First-principles data

STe2 (space group Fmmm) by SCAN (remark: doubtful: it includes the strain energy of another functional's geometry) => formation energy 0.16 eV/atom
ordered W0.75Mo0.25 (space group Immm) by PET-OMAD-S (machine-learned potential) => formation energy 0.00 eV/atom
CaPS2Br (space group C2/m) by PET-MAD-S 1.6+D3(BJ) (machine-learned potential) => formation energy -1.24 eV/atom
Zn4OTe2S (space group P-42m) by r2SCAN meta-GGA => formation energy -0.73 eV/atom
Cu3TaSSe3 (space group R3m) by r2SCAN meta-GGA => formation energy -0.64 eV/atom
TaW5Nb2 (space group I4/mmm) by HSE06 hybrid DFT => formation energy -0.07 eV/atom
CsRbAuAs (space group Ama2) by rSCAN (remark: doubtful: it includes the strain energy of another functional's geometry) => formation energy -0.56 eV/atom
Cs4H3Br (space group Pmmm) by DFT (PBEsol) => formation energy -0.60 eV/atom
GaAl3BAs5 (space group R3m) by HSE06 hybrid DFT => formation energy -0.35 eV/atom
Al6PAs5 (space group C222) by OFR2 => formation energy -0.56 eV/atom
YRhAuCu (space group Pmmm) by r2SCAN meta-GGA => formation energy -0.56 eV/atom
NbCoSi (space group F-43m) by RPA@r2SCAN => formation energy -0.55 eV/atom
MgZn2Ga3 (space group Cmmm) by PET-OMat-S (machine-learned potential) => formation energy -0.03 eV/atom
TiTeHI (space group R3m) by r2SCAN+D3(BJ) => formation energy -0.75 eV/atom
Sc2Ir3Ga (space group R-3m) by DFT (PBEsol) => formation energy -0.80 eV/atom
InSnO3 (space group P-31m) by SCAN (remark: doubtful: it includes the strain energy of another functional's geometry) => formation energy -1.61 eV/atom